Computed values

- interfacial Ru at coincident Rh(111)/TiN(001), areal solute density 1/1.00 nm⁻², commensurate 16:11 surface cells, θ = 4.3°, ε(TiN) = 2.4%, -0.8%: RPBE (remark: the same calculation in r2SCAN missed its lab check; an idealized interface, with no sites tried inside the TiN) solute-induced change in the work of separation per solute atom in the Rice-Wang model, solute on the Rh side after fracture (negative = embrittling) -0.09 eV
- Cu(111)/double-layer graphene coincidence interface containing Ti, solute coverage of one atom per 0.66 nm², surface unit cells matched 12:13, relative rotation 16.1°, -1.5% and -1.5% strain on graphene: RPBE+D4 (remark: the same calculation in r2SCAN missed its lab check; an idealized interface, with no sites tried inside the graphene; its dispersion energy is unsure; its electronic state is unsure) solute-induced change in the work of separation per solute atom in the Rice-Wang model, solute on the Cu side after fracture (negative = embrittling) 0.10 eV
- Br segregant at the coincidence interface between Cu(111) and β-Si3N4(0001), areal solute density 1/0.50 nm⁻², commensurate 9:1 surface cells, θ = 0°, ε(Si3N4) = -0.3%, -0.3%: r2SCAN meta-GGA (remark: this method missed its lab check; an idealized interface, with no sites tried inside the Si3N4; may not be fully relaxed; the conductor would break within itself first; the fracture surfaces are metastable; includes a transfer of charge that parted faces wouldn't have) Rice-Wang change in work of separation per solute atom, solute on the Si3N4 fracture surface (negative if embrittling) -2.04 eV, change in work of separation per unit area, solute on the Si3N4 fracture surface -0.66 J m-2
- Ta at the coincidence-site interface formed by Ru(0001) and WC-structure TaN(0001) with N termination, areal solute density 1/1.01 nm⁻², commensurate 16:13 surface cells, θ = 13.9°, ε(TaN) = 2.2%, 2.2%: RPBE (remark: the same calculation in r2SCAN missed its lab check; an idealized interface, with no sites tried inside the TaN; the fracture surfaces are metastable) Rice-Wang change in work of separation per solute atom, solute on the TaN fracture surface (negative if embrittling) 0.56 eV
- Co substituting for Ni at the Σ11 (113)[1-10] symmetric tilt grain boundary in fluorite NiSi2, one solute atom per 0.72 nm²: DFT (PBEsol) (remark: not checked against measurements; the cut leaves faces that lie above the crystal's plain ones) Rice-Wang change in cleavage work per impurity atom (negative when embrittling), impurity at its minimum-energy site on either cleaved surface 0.08 eV
- zinc substituting for copper at the (211) twin boundary in θ-CuAl2, areal solute density 1/0.74 nm⁻²: r2SCAN meta-GGA (remark: not checked against measurements) Rice-Wang change in cleavage work per impurity atom (negative when embrittling), impurity at its minimum-energy site on either cleaved surface -0.30 eV, ΔW_sep (solute at its lowest-energy fracture-surface site) -0.07 J m-2, E(solute at its most stable site on either fracture surface) − E(solute substituted in bulk CuAl2) -0.49 eV
- Σ5 (210)[001] symmetric tilt coincidence-site-lattice boundary in CsCl-type NiAl with Ru occupying the Al site, areal solute density 1/0.73 nm⁻²: DFT (PBEsol) (remark: not checked against measurements) solute-induced change in the work of separation per solute atom in the Rice-Wang model, solute staying where cleavage leaves it (negative = embrittling) 1.50 eV
- sulfur at the coincidence-lattice interface between Ru(0001) and the N-terminated (000-1) face of wurtzite-structure AlN, areal solute density 1/0.76 nm⁻², commensurate 4:3 surface cells, θ = 30°, ε(AlN) = 0.5%, 0.5%: DFT (PBEsol) (remark: the same calculation in r2SCAN missed its lab check; an idealized interface, with no sites tried inside the AlN; includes a transfer of charge that parted faces wouldn't have) Rice-Wang change in work of separation per solute atom, solute on the AlN fracture surface (negative if embrittling) -2.03 eV
- Ga at the Σ7 (321)[-111] symmetric tilt grain boundary in bcc Mo, one solute atom per 0.93 nm²: r2SCAN meta-GGA (remark: only its sign was checked against measurements) Rice-Wang change in cleavage work per impurity atom (negative when embrittling), impurity at its minimum-energy site on either cleaved surface -0.87 eV, ΔW_sep (solute at its lowest-energy fracture-surface site) -0.15 J m-2
- Ag-segregated Mo(110)/Ru(0001) coincidence interface, Γ = 1/1.05 atoms/nm², 15:16 interface supercell, twisted by 24.7°, Ru lattice strained 3% and 0.9%: r2SCAN meta-GGA (remark: this method missed its lab check; an idealized interface, with no sites tried inside the Ru) solute-induced change in the work of separation per solute atom in the Rice-Wang model, solute on the Ru side after fracture (negative = embrittling) -1.16 eV, Δ(2γ_int), solute on the Ru fracture surface -0.18 J m-2
- Ge impurity in the Σ5 (001) twist GB of fcc Rh, areal solute density 1/0.72 nm⁻²: r2SCAN meta-GGA (remark: only its sign was checked against measurements) Rice-Wang change in cleavage work per impurity atom (negative when embrittling), impurity at its minimum-energy site on either cleaved surface -0.66 eV, ΔW_sep (solute at its lowest-energy fracture-surface site) -0.15 J m-2
- substitutional P on a Mo site at the tetragonal MoSi2(110)/β-Si3N4(0001) coincidence interface, areal solute density 1/0.53 nm⁻², commensurate 3:1 surface cells, θ = 29.9°, ε(Si3N4) = 3.1%, 2.8%: DFT (PBEsol) (remark: the same calculation in r2SCAN missed its lab check; an idealized interface, with no sites tried inside the Si3N4; the fracture surfaces are metastable; holds only for this coverage, as the guest rebuilds the face; includes a transfer of charge that parted faces wouldn't have) Rice-Wang change in work of separation per solute atom, solute on the Si3N4 fracture surface (negative if embrittling) 0.11 eV
- Sn substituting for Ti at the (131) twin boundary in C54 TiSi2, one solute atom per 0.73 nm², with a the shortest axis and c the longest: r2SCAN meta-GGA (remark: not checked against measurements; may depend strongly on the coverage) solute-induced change in the work of separation per solute atom in the Rice-Wang model, solute staying where cleavage leaves it (negative = embrittling) -1.68 eV, ΔW_sep (solute at its as-cleaved surface site) -0.37 J m-2, segregation energy at the free surface without solute redistribution after cleavage, zero at a substitutional site in bulk TiSi2 (negative = segregates) -2.16 eV
- Al substituting for Ni at the coincidence interface of Si-terminated NiSi2(111) with N-terminated TiN(111), areal solute density 1/0.88 nm⁻², commensurate 7:12 surface cells, θ = 10.9°, ε(TiN) = -2.8%, -2.8%: DFT (PBEsol) (remark: the same calculation in r2SCAN missed its lab check; an idealized interface, with no sites tried inside the TiN; the conductor would break within itself first; the fracture surfaces are metastable) Rice-Wang change in work of separation per solute atom, solute on the NiSi2 fracture surface (negative if embrittling) -1.06 eV
- θ-CuAl2(001)/WC-type TaN(0001) coincidence interface with Al and Ta terminations respectively, Mn on an Al site, areal solute density 1/1.08 nm⁻², commensurate 3:15 surface cells, θ = 15°, ε(TaN) = 0.1%, -3.7%: RPBE (remark: the same calculation in r2SCAN missed its lab check; an idealized interface, with no sites tried inside the TaN; the fracture surfaces are metastable; the conductor would break within itself first) Rice-Wang change in work of separation per solute atom, solute on the TaN fracture surface (negative if embrittling) 0.33 eV
- Mg at the coincidence interface of Ir(111) with Ti-terminated TiN(111), one solute atom per 1.02 nm², matched at 16:13 surface cells, rotated by 13.9°, TiN strained by 0.8% and 0.8%: DFT (PBEsol) (remark: the same calculation in r2SCAN missed its lab check; an idealized interface, with no sites tried inside the TiN; the conductor would break within itself first) Rice-Wang change in work of separation per solute atom, solute on the TiN fracture surface (negative if embrittling) 0.36 eV